{"compound": "rhombohedral strontium palladium bromide (SrPdBr₆)", "space_group": "No. 148", "method": "GLLB-SC", "remark": "doubtful", "harmonic mean of the directional hole effective masses [m_0]": 5.473}
{"compound": "Rb2GeF4Br2", "space_group": "I4/mmm", "method": "r²SCAN", "harmonic mean of the directional hole effective masses [m_0]": 3.374}
{"compound": "rhombohedral zinc mercury sulfide (Zn₄HgS₅)", "space_group": "No. 160", "method": "r²SCAN", "harmonic mean of the directional hole effective masses [m_0]": 0.538}
{"compound": "rhombohedral indium gallium phosphide (InGa₆P₇)", "space_group": "No. 160", "method": "r2SCAN+D4", "harmonic mean of the directional hole effective masses [m_0]": 0.337}
{"compound": "triclinic K₂TlBiI₄Br₂", "space_group": "No. 1", "method": "GGA-PBEsol", "harmonic mean of the directional hole effective masses [m_0]": 0.374, "polycrystalline shear modulus in the Voigt-Reuss-Hill approximation [GPa]": 3.81, "Hill-averaged Young's modulus [GPa]": 10.43, "ν (Hill average)": 0.368, "polycrystalline longitudinal elastic wave velocity vl [km/s]": 2.021}
{"compound": "monoclinic Li₂SrSnTeSe₃", "space_group": "No. 8", "method": "BLYP", "remark": "doubtful: it relaxed to a cell whose proportions differ from the given one's by over 8%", "harmonic mean of the directional hole effective masses [m_0]": 0.948, "mixing energy relative to Li₂SrSnSe₄ and Li₂SrSnTe₄ in the I-42m structure [meV atom⁻¹]": 7.720}
{"compound": "rhombohedral rubidium lanthanum bromide (Rb₃LaBr₆)", "space_group": "No. 148", "method": "r²SCAN", "remark": "doubtful", "harmonic mean of the directional hole effective masses [m_0]": 5.744}
{"compound": "rhombohedral cadmium magnesium oxide (CdMg₃O₄)", "space_group": "No. 160", "method": "PBEsol+U", "harmonic mean of the directional hole effective masses [m_0]": 1.086}